{"compound": "InGaAl2Sb3As", "space_group": "Cm", "method": "r²SCAN+rVV10", "remark": "doubtful: it includes the strain energy of another functional's geometry", "formation energy [eV/atom]": -0.3}
{"compound": "MgCd₄O₅", "space_group": "No. 87", "method": "DFT (r2SCAN)", "formation energy [eV/atom]": -1.6}
{"compound": "CsRbLi₄BiSb", "space_group": "No. 25", "method": "SevenNet-l3i5+D3(BJ) (machine-learned potential)", "remark": "doubtful: it relaxed to a cell whose proportions differ from the given one's by over 8%", "formation energy [eV/atom]": -0.5}
{"compound": "Ag3Co", "space_group": "I4/mmm", "method": "r²SCAN+rVV10", "remark": "not the ground state", "formation energy [eV/atom]": 0.3}
{"compound": "Ti4CN2", "space_group": "I4/mmm", "method": "PET-OMat-S (machine-learned potential)", "formation energy [eV/atom]": -1.4}
{"compound": "SrMnCoP₂", "space_group": "No. 119", "method": "DFT (PBEsol)", "formation energy [eV/atom]": -0.9}
{"compound": "CaLa₂Hg₃", "space_group": "No. 123", "method": "DFT (LDA)", "formation energy [eV/atom]": -0.6}
{"compound": "Sc₂TeSe", "space_group": "No. 160", "method": "SCAN", "formation energy [eV/atom]": -1.5}
{"compound": "HfRu2Sb", "space_group": "P4/mmm", "method": "WC", "remark": "doubtful: it includes the strain energy of another functional's geometry", "formation energy [eV/atom]": -0.4}
{"compound": "ZrRhPtIn", "space_group": "No. 119", "method": "vdW-DF3-opt2", "remark": "doubtful: it includes the strain energy of another functional's geometry", "formation energy [eV/atom]": -0.8}
{"compound": "HfRuCuSi₂", "space_group": "No. 119", "method": "hybrid DFT (HSE06)", "formation energy [eV/atom]": -0.6}
{"compound": "Cs₂AlH₅", "space_group": "No. 123", "method": "DFT (r2SCAN)", "formation energy [eV/atom]": -0.3}